TaFeGe (2 1 0) surface (space group Pnma), NSP calculation | DFT (PBEsol) | electron work function 4.66 eV